Computed values

Se-doped AlAs (F-43m, 3.4×10²⁰ cm⁻³, 1.56% of As sites substituted), without spin-orbit coupling, periodic arrangement of neutral dopant atoms, undoped bulk r2SCAN cell dimensions by TASK on r2SCAN geometries (remark: not checked against measurements) → shift of the valence band edge on doping (aligned at the host's cores) -0.024 eV, spectral weight kept by the valence band edge 98 %, share of the valence band edge on Se 0.4 %, shift of the conduction band edge on doping (aligned at the host's cores) -0.049 eV, spectral weight kept by the conduction band edge 99 %, share of the conduction band edge on Se 1.6 %
aqueous cleavage of the Si-O bond of Si(OH)3-OPO(OH)2 (a cluster model of phosphosilicate glass) by HF with HCl, with 3 extra water molecules treated explicitly, 1 mol L⁻¹ preassembled etchant, via an associative pathway by PBE0-D3(BJ)/SMD//B3LYP-D4 (remark: this method missed its lab check) → Gibbs energy of the reactant complex relative to the separated reactants (25 °C) -20.5 kJ/mol, Gibbs energy of the first transition state relative to the separated reactants (Si-F forms and H transfer, 25 °C) 26.4 kJ/mol, Gibbs energy of the intermediate relative to the separated reactants (adduct, 25 °C) -23.3 kJ/mol, Gibbs energy of the second transition state relative to the separated reactants (Si-O breaks, 25 °C) -5.6 kJ/mol, Gibbs energy of the product complex relative to the separated reactants (25 °C) -35.6 kJ/mol
Pd₂Al₃ (#164), decohesion between adjacent (011̄2) planes, D5_13-type, Pd/Al termination on both fracture surfaces, cut across a 1.93 Å interplanar gap by DFT-r2SCAN (remark: the indices depend on the axes' setting, which may be turned 180° about c from the usual one) → rigid separation energy (at a rigid opening of 1.4 Å) 2.442 J/m², rigid separation energy (at a rigid opening of 1.9 Å) 2.948 J/m², rigid separation energy (at a rigid opening of 2.6 Å) 3.275 J/m², rigid separation energy (at a rigid opening of 3.6 Å) 3.384 J/m², rigid separation energy (rigidly separated, far apart) 3.408 J/m²
InMe3 adsorbed on chlorinated α-Al2O3(0001), with 5.1 terminal Cl and 5.1 bridging OH per nm², 0.73 intact molecules per nm² by HSE06-D3//r2SCAN+rVV10 (remark: not checked against measurements; at best metastable, as a reacted form is lower in r2SCAN+rVV10) → adsorption energy (negative if bound) -0.58 eV
Al₂O₃/Al₀.₂₅Ga₀.₇₅N(0001) interface with a nearby aluminum vacancy, 6.0-Å depth in Al₀.₂₅Ga₀.₇₅N relative to interface 1, (0001) (Ga-polar) Al₀.₂₅Ga₀.₇₅N face adjoining Al₂O₃, bonded to 4 N atoms by TASK (remark: one site in one model; a metastable level in HSE06; the defect moves or rebonds away from this site; the same calculation in HSE06 missed its lab check) → transition level above valence band of Al0.25Ga0.75N (+3/+2) 0.59 eV
Ga vacancy with added 2 H near the interface of SiO2 on the polar faces of GaN, depth 3.3 Å in the GaN, Ga-polar (0001) face against SiO₂, interface 1 by HISS (remark: one site in one model; a broken-symmetry spin state; not checked against measurements) → binding energy (positive if bound) relative to 2 free H atoms (charge +1 before and after) 9.46 eV
amorphous In-Ga oxide (In:Ga = 1:5), O atom (bonded to 2 Ga; 2.90 Å from the defect) at an O vacancy holding one H (charge -1; as H on metal; the missing O was bonded to 1 In and 2 Ga; nearest metals Ga at 1.4 Å, Ga at 1.6 Å, In at 2.4 Å, Ga at 2.9 Å and Ga at 3.4 Å) by DFT-r2SCAN (remark: not checked against measurements; a learned potential made the glass; metals trap two of the electrons, and in HSE06 such forms are almost never as stable as charge +1; without the cell's charged background, about 0.2 eV higher per unit of positive charge; with the core hole its sign may differ) → initial-state O 1s binding-energy shift (relative to its element's mean in the defect-free film) -1.62 eV, initial-state O 1s binding-energy shift (relative to the same atom without the defect) -0.12 eV
α-cristobalite SiO2(101) with 4.9 single silanols per nm², band of the O-H stretch of weakly hydrogen-bonded OH bonded to Si (one mode per cell) at the reacting site before the step Hf-O-H* + SiMe3(NMe2) → Hf-O-SiMe3* + HNMe2 (earlier: HfCl4 binds at O-H and loses Cl as HCl, then H2O replaces the grafted group's Cl with OH, releasing HCl (three times)), 1.6 nm² cell by DFT-PBEsol → mean length of the stretching bonds 0.985 Å
elementary step Rh(acac)(CO)₂* → Rh(CH₃C(O)CHC(CH₂)O)(CO)₂* + H* on CH₃-precovered Rh(211) (5.6 CH₃/nm²), 1.78 nm² cell, acac: acetylacetonate by RPBE//rev-vdW-DF2 (remark: the reactant is unbound in this method, so this means little) → activation barrier from the adsorbed reactant 0.61 eV
non-crystalline In₂O₃, reaction In-O + NH3 → In-NH2 + H-O of one molecule with one In-O bond, arithmetic mean across 3 typical bonds by rev-vdW-DF2 on r2SCAN+rVV10 geometries (remark: barely checked against measurements; a learned potential made the glass; probably about 0.2 eV too low, to judge by coupled cluster on molecules; the search is unsure in glasses with a metal; at some sites the attacked bond doesn't fully break; at some sites it includes a lasting rearrangement of the glass) → transition-state energy (relative to the free gas and the empty glass) 2.93 eV
ferroelectric o-phase (Pca21) ZrO₂ (001) layer between two grounded Mo (110) contacts, 8 cation planes thick, bcc Mo strained to fit the film, abrupt single-domain model, polarization counted from cubic fluorite, with 1 O removed for each outermost cation at its top interface by RPBE on r2SCAN+rVV10 geometries (remark: not checked against measurements; such voltages were far off in lab checks, mostly with the wrong sign) → built-in voltage (top electron barrier minus bottom, at zero displacement field) -0.53 V
F/GaAs(110) with 13.3 F atoms nm⁻² adsorbed on the originally clean surface, removal of one surface atom as GaF3(g), in-plane supercell area: 1.35 nm2 by r2SCAN+rVV10 (remark: not checked against measurements; a rebuilt layer, which a real surface needn't reach; an upper bound) → removal energy (at the easiest site found, with any ligands taken from the surface) 2.47 eV
InGaZnO₄ (#10), complex of substitutional Al on the Ga site and a Ga vacancy, no cation disorder, net spin moment per supercell 1 μB in charge state 0 and 0 μB in charge state -1 by HISS (remark: one charge is never the lowest (negative U)) → mass-weighted displacement ΔQ between the charge states (0/-1) 3.64 amu^½ Å, largest displacement of an atom between the charge states (0/-1) 0.29 Å
amorphous indium gallium zinc oxide with an atomic ratio of In:Ga:Zn = 2:3:1, Ga atom (neighbours O at 1.85, 1.87, 2.11 and 2.16 Å; H at 1.60 Å; nearest metal Ga at 3.30 Å; 1.6 Å from the defect) at an O vacancy holding one H (charge +1; as H on metal; the missing O was bonded to 2 In and 2 Ga; nearest metals Ga at 1.9 Å, Ga at 2.4 Å, In at 2.4 Å, In at 2.8 Å and In at 3.4 Å) by LAK ΔSCF on r2SCAN geometries (remark: not checked against measurements; a learned potential made the glass; without the cell's charged background, about 0.2 eV higher per unit of positive charge) → core-level Ga 2p binding-energy shift (relative to its element's mean in the defect-free film) 0.19 eV
β-Ga2O3 (C2/m), Li on Ga's site next to Ti on Ga's site, charge 0, spin 1/2, on the Ga site with 4 O at a mean 1.84 Å and the Ga site with 6 O at a mean 2.00 Å, about C1 symmetry, nucleus: Ti with 6 O at 1.75 to 2.21 Å, part of the defect, 4.52 Å from the atom with the most spin by DFT-HSE06 (remark: transition-metal guests' couplings missed their lab check) → principal ⁴⁷Ti hyperfine value (smallest in size) -0.06 MHz, principal ⁴⁷Ti hyperfine value (middle in size) -0.08 MHz, principal ⁴⁷Ti hyperfine value (largest in size) -0.21 MHz, core-polarization part of the isotropic ⁴⁷Ti hyperfine coupling -0.01 MHz
C (#227), complex of substitutional Sn and the H interstitial, charge +1, nearly C3v symmetry, local vibrational mode: the 2nd highest of 2, a bend or wag of H across its bond to C, 2-fold degenerate by PBEsol at r2SCAN's lattice → harmonic wavenumber 1486 cm-1
monoclinic HfO₂ (#14), complex of substitutional N on the O site and substitutional S on the O site, charge 0, spin 1/2, on the O site with 4 Hf at a mean 2.20 Å and the O site with 3 Hf at a mean 2.08 Å, about C1 symmetry, nucleus: N with 4 Hf at 2.14 to 2.33 Å, part of the defect and with the most spin by DFT-HSE06 (remark: this charge is never the stable one) → principal ¹⁴N hyperfine value (smallest in size) 11.1 MHz, principal ¹⁴N hyperfine value (middle in size) 11.4 MHz, principal ¹⁴N hyperfine value (largest in size) 77.0 MHz, core-polarization part of the isotropic ¹⁴N hyperfine coupling -22.2 MHz
amorphous In-Ga oxide (In:Ga = 1:1), In atom (with a share of the trapped electrons; neighbours O at 2.14, 2.22, 2.23, 2.25 and 2.42 Å; nearest metal Ga at 2.64 Å; 2.36 Å from the defect) at an O vacancy holding one H (charge -1; as H on metal; the missing O was bonded to 3 In and 1 Ga; nearest metals Ga at 1.5 Å, In at 2.4 Å, In at 2.4 Å, In at 2.5 Å and Ga at 3.6 Å) by HSE06 ΔSCF on r2SCAN geometries (remark: not checked against measurements; a learned potential made the glass; it may ionize in a larger cell; metals trap two of the electrons, and in HSE06 such forms are almost never as stable as charge +1; without the cell's charged background, about 0.2 eV higher per unit of positive charge) → core-level In 3d binding-energy shift (relative to its element's mean in the defect-free film) -0.55 eV
amorphous Ga-Zn oxide (Ga:Zn = 1:5), Zn atom (bonded to 4 O at 1.95 to 2.05 Å), defect-free, quenched sample 6 by r2SCAN with semicore states (remark: such values missed their lab check; a learned potential made the glass) → quadrupole coupling C_Q of ⁶⁷Zn -19.5 MHz
InAl₇N₈ (#8), substitutional Re on the In site, ordered alloy by DD-RSH-CAM (remark: spin-orbit coupling matters here, and is left out; less sure for a partly filled d or f shell) → transition level above valence band (+4/+3) 0.50 eV, transition level below conduction band (+4/+3) 4.71 eV, transition level above valence band (+3/+2) 0.92 eV, transition level below conduction band (+3/+2) 4.29 eV, transition level above valence band (+2/+1) 2.87 eV, transition level below conduction band (+2/+1) 2.35 eV
amorphous indium zinc oxide with an atomic In:Zn ratio of 1:2, O atom (neighbours Zn at 1.99 Å (which has 4 O), Zn at 2.09 Å (4 O), In at 2.10 Å (5 O), In at 2.25 Å (6 O); 1.68 Å from the defect) at an O vacancy (charge +2; the missing O was bonded to 2 In and 2 Zn; nearest metals Zn at 1.9 Å, In at 1.9 Å, Zn at 2.0 Å, In at 2.5 Å and Zn at 3.0 Å), broadened by 1 eV, energy scale aligned to the experimental peak of ZnO by r2SCAN with a full core hole (remark: not checked against measurements; a learned potential made the glass) → peak cross-section of the O K-edge absorption (1st of 5 peaks) 0.90 Mb, peak cross-section of the O K-edge absorption (2nd of 5 peaks) 0.88 Mb, peak cross-section of the O K-edge absorption (3rd of 5 peaks) 0.70 Mb, peak cross-section of the O K-edge absorption (4th of 5 peaks) 0.50 Mb, peak cross-section of the O K-edge absorption (5th of 5 peaks) 0.45 Mb
O-deficient site (V_O) with added N close to the a-SiO₂/a-InGaZnO₄ interface, 2.2 Å deep in a-InGaZnO₄, measured from interface 2 by DFT-HSE06 (remark: one site in one model; this method missed its lab check) → isotropic N-14 hyperfine coupling of the atom with the most spin (charge state +2) 36.0 MHz
bare Cu(100) substrate, ordered monolayer of the thiol C11H25NS (R-SH → RS* + ½ H2, R = 11-aminoundecyl), Γ = 3.94 molecules nm⁻², 1/cell by optB88-vdW on rev-vdW-DF2 geometries (remark: this kind of calculation missed its lab check; without the metal adatoms that real thiolates bind; such changes were mostly too negative; noisy by about 0.05 eV) → change in work function on coating -2.49 eV
freestanding (001)-oriented monoclinic HfO₂ (P21/c) thin film with a thickness of 6 cation layers, 2×1 cell, bare faces, 2 samarium in place of hafnium and 1 oxygen vacancy per 53 Å² cell, dopants in the first cation layer from the surface by one-shot HSE06 on r2SCAN+rVV10 orbitals and geometries (remark: not checked against measurements; includes a lasting rearrangement of the host) → solution energy (taking up bixbyite Sm2O3 and giving off monoclinic HfO2) -0.379 eV per Sm